Compound, Space group, Case, Method, Remark, Result
"m-phase HfO2 (P21/c), uncompensated V_O site fraction 1.56%", -, "sharing the in-plane lattice of the polar phase's (111) film at 0% biaxial strain, in the orientation where its own energy is lowest, Hf32O63 computational cell", r²SCAN, not checked against measurements; the monoclinic phase is strongly distorted, theoretical VBM–CBM gap (counting any defect levels) 2.1 eV
wurtzite GaN, P63mc, interstitial Pd, HSE, a lower state may be missing; this method missed its lab check on levels, luminescence band width at 300 K for capture of an electron by the defect with charge +1 0.57 eV
gas-phase ion-pair formation e⁻ + ZnH(tBu) → Zn(tBu)⁺ + H⁻ + e⁻, -, -, PBE0-D3(BJ)//ωB97X-D3(BJ), not checked against measurements, thermochemical threshold E_th(0 K) 9.00 eV
the aqueous equilibrium [VOCl2(H2O)3]⁺ ⇌ [VOCl2(OH)(H2O)2] + H⁺, -, -, r²SCAN-D4/SMD//B3LYP-D4 with 12 explicit outer waters, the same calculation in ωB97M-V/SMD missed its lab check; the method's mean absolute error on like measurements is 2.6 log units; a species may have a lower form, pK_a at 25 °C -5.5
amorphous SiO2 with 4.1 OH per nm², -, "reaction O-H* + MoF6 → O-MoF5* + HF at a full inhibitor layer of trimethoxy(propyl)silane (bound by Si(nPr)(OMe)3 + H* → SiC5H13O2* + CH4O; 2.8 per nm²), less one molecule per cell,, 1.45 nm² cell", rev-vdW-DF2//r²SCAN+rVV10, not checked against measurements; one patch of a glass that a learned potential made; the slab has a lower form, "E_TS − E(separated reactants) 0.68 eV; activation barrier relative to the adsorbed state 1.13 eV; ΔE, separated reactants → adsorbed products 0.08 eV; overall reaction energy, separated reactants to separated products -0.06 eV"
gaseous Te(vinyl)Cl, -, name: chloro(vinyl)tellurium, ωB97X-D3(BJ), -, ZPVE 1.182 eV; lowest harmonic frequency 107 1/cm; highest ν_harm 3255 1/cm
silicon-rich hydrogenated amorphous silicon nitride (SiN:H) with 13% H (modelled as Si52N56H16), -, "reaction Si-N + H2 → Si-H + H-N of one molecule with one Si-N bond, at one 1.75 Å bond picked as typical, with the attacked Si bonded to 4 N, and the leaving N to 3 Si at angles of 125° and 127° to the bond", rev-vdW-DF2 on r²SCAN+rVV10 geometries, not checked against measurements; the glass is a bond-switching model, encounter complex energy relative to the infinitely separated molecule and glass -0.16 eV
single Sb adatom on a free-standing pristine 1H-MoS2 monolayer, -, -, RPBE on r²SCAN+rVV10 geometries, the same calculation in r2SCAN+rVV10 missed its lab check, "E_b at the lowest-energy site, relative to the free atom (positive = bound) -0.20 eV; transition-state energy for penetration relative to the free atom 6.65 eV"
aqueous cleavage of the Si-O bond of SiF3-OH by OH⁻, -, "3 additional explicit water molecules, 1 M etchant, associative mechanism", PBE0-D3(BJ)/SMD//B3LYP-D4, this method missed its lab check; the change with temperature is unreliable, "log₁₀(k_TST/s⁻¹) per bond (80 °C, [etchant] = 1 M) 3.0"
an α-In2Se3-type monolayer of In2S3, -, "relaxed from a polar start, fourfold metal below and sixfold above", HSE06 on r²SCAN+rVV10 geometries, not checked against measurements; another form is lower than the polar one, E_VBM − E_vac(top) at 0.25 of the way from Γ to M -7.748 eV; E_CBM(Γ) − E_vac (top side) -5.667 eV
CH4(ads) on CH3-precovered Ru(0001) with a CH3 areal density of 6.9 × 10^14 cm⁻², -, slab cell with a surface area of 1.02 nm², r²SCAN+rVV10//rev-vdW-DF2, the same calculation in rev-vdW-DF2 missed its lab check on clean surfaces, adsorbate binding energy (negative = attractive) -0.15 eV; shift in adsorption energy vs. the clean surface (positive if weaker) 0.03 eV
"Hf0.5Zr0.5O2 (polar orthorhombic, No. 29) doped with La and Ta on 6.25% and 6.25% of the cation sites respectively", -, "(001) film, -2% epitaxial strain, one Hf14Zr14La2Ta2O64 SQS supercell", r²SCAN+rVV10, -, crystal volume per cation-sublattice site 33.24 Å3; mean polar displacement of the anions from their fluorite sites 0.292 angstrom; mean in-plane stress (tensile positive) -9.4 GPa
gaseous Si(NMe2)3(dmp), -, dmp: 3-dimethylaminopropyl, PBE0-D3(BJ), -, "shortest Si-N bond length (center to ligand) 1.729 angstrom; longest Si-N bond length, centre to ligand 4.727 angstrom; Si-C internuclear separation (center-ligand) 1.872 angstrom; IAO charge on the central Si 1.41 e; net Bader charge on the Si center 3.07 e"
"amorphous Si3N4 film surface with NH2 and NH site densities of 4.3 and 4.3 nm⁻², respectively", -, "reaction N-H* + Ru(PhEt)(Et-chd) → N-Ru(PhEt)(Et-chd·H)* (Ru(PhEt)(Et-chd) = (1-ethyl-1,4-cyclohexadiene)(ethylbenzene)ruthenium), in-plane cell area 1.16 nm²", ωB97M-V//r²SCAN+rVV10, r2SCAN+rVV10 missed its lab check on barriers; a lower path may exist; crowded by its periodic images; its edge-sharing tetrahedra may be unusually reactive; one patch of a glass that a learned potential made; the slab has a lower form, activation barrier relative to the adsorbed state 2.27 eV
"a C dangling bond (backed by three Si, a C adatom over a second-layer C) near the interface of SiO2 on the polar faces of 4H-SiC (model 2)", -, "0.4 Å into the amorphous SiO2 from interface 1, the Si face, (0001), of 4H-SiC against SiO2", r²SCAN, one site in one model; shallow levels aren't counted, "stable charge state in the p-type limit (E_F at the top of the 4H-SiC valence band) 1 e; q(E_F = E_C), 4H-SiC 0.00 e"
Li7Sn2, No. 65, "after r2SCAN structural relaxation, unit cell with c < a < b", r²SCAN with spin–orbit coupling, -, "specific Sharvin conductance, (111) plane 0.197 ×10¹⁵ S/m²"
NiAl, No. 221, "point defect B_i, B incorporated from B2H6 with loss of H2, at its preferred site coordinated to 2 Ni and 4 Al", r²SCAN+rVV10 on rescaled r²SCAN geometries, not checked against measurements, solution energy E_sol excluding zero-point energy 3.00 eV; solution energy including r2SCAN zero-point energy 2.68 eV
ZrSiO4 (amorphous), -, "reaction Si-O + H2O → Si-OH + H-O of one molecule with one Si-O bond, at a 1.64 Å scissile bond chosen as representative, where the attacked silicon has 4 O ligands and the leaving oxygen binds 1 Si and 2 Zr at 113° and 132° to the bond", r²SCAN+rVV10, "barely checked against measurements; a learned potential made the glass; other bonds change too; probably about 0.2 eV too low, to judge by coupled cluster on molecules; the search is unsure in glasses with a metal; the highest of 3 saddles; the H passes by way of another atom; includes the molecule's move from another atom, where it may react more easily; a higher saddle may lie on the way", activation barrier ΔE‡ referenced to the molecule's most stable precursor state at the bond 2.08 eV
gas-phase reaction MoO2Br → MoOBr + O, -, -, CCSD(T)//PBE0-D3(BJ), not checked against measurements, reaction enthalpy Δ_rH at T = 298 K 604.7 kJ mol⁻¹
"Si(100)-(2×1), with one H on each dimer atom", -, "reaction Si-H* + SiCl4 → Si-SiCl3* + HCl, 1.18 nm² cell", optB88-vdW//r²SCAN+rVV10, not checked against measurements; other bonds change too, "ΔE, separated reactants → adsorbed products 0.08 eV; overall reaction energy, separated reactants to separated products 0.31 eV; energy cost of desorbing the volatile by-product 0.22 eV"
(000-1)-oriented 4H-SiC with bilayer surface steps and an adlayer of H, -, "band of the umbrella of SiH3 bonded to Si (one mode per cell) at the reacting site after the step SiH2(g) + H* → SiH3* (at a surface Si atom at a step's edge; with very narrow terraces), 2.6 nm² per periodic cell", GGA-PBEsol, "not checked against measurements; the product may have lower forms; rough, from few k-points", "infrared intensity per cell, sum of the two in-plane polarizations 200 km/mol"
"initially bare Pt(111), after adsorbing 7.5 I per nm²", -, "removal of one surface atom as PtI(g), 0.80 nm² cell", rev-vdW-DF2//r²SCAN+rVV10, "not checked against measurements; a rebuilt layer, which a real surface needn't reach; an upper bound", "removal energy at the easiest site found, with any ligands taken from the surface 4.69 eV"
"tricarbonyl(1,3-cyclohexadiene)ruthenium adsorbed on Mo(110), with half a layer of O in threefold hollows (2×1)", -, associative (non-dissociative) adsorption at 0.89 nm⁻², rev-vdW-DF2, "at best metastable, as a reacted form is lower in r2SCAN+rVV10", minimum C-Mo distance between adsorbate C and surface Mo 2.17 angstrom
normal spinel MgAl2O4, -, point defect Fe_Mg, HSE, this method missed its lab check on levels, luminescence band width at 300 K for capture of an electron by the defect with charge +1 0.81 eV